Calculated properties

## CaRu2BGe2 [P4/mmm, #123]
HISS results
N(E) within ~0.2 eV of EF: 0.253 states/eV per atom

## PtTa2S4Se2 [C2/m, #12]
HISS results
N(E) within ~0.2 eV of EF: 0.087 states/eV per atom

## TiO [P-62m], -2.4% biaxial strain in the (10-10) plane
rSCAN results
N(E) within ~0.2 eV of EF: 0.112 states/eV per atom

## CdCuAg4 [C2/m]
r2SCAN results
N(E) within ~0.2 eV of EF: 0.261 states/eV per atom

## AgGeSeS2 [C2/m, #12], under biaxial strain of +1.5% in the (001) plane
r2SCAN+D3(BJ) results
N(E) within ~0.2 eV of EF: 0.607 states/eV per atom
energy relative to the unstrained structure: 1.662 meV atom⁻¹
avg. in-plane stress (+ = tension): 0.765 GPa

## LiO8 [C2, #5]
r2SCAN results
N(E) within ~0.2 eV of EF: 0.288 states/eV per atom

## Cr2Ta2C3 [C2/m], +3% biaxial strain in the (010) plane
MS-PBEl results
N(E) within ~0.2 eV of EF: 0.470 states/eV per atom

## NbRh2 [P6_3/mmc, #194]
HSE06 results
N(E) within ~0.2 eV of EF: 0.726 states/eV per atom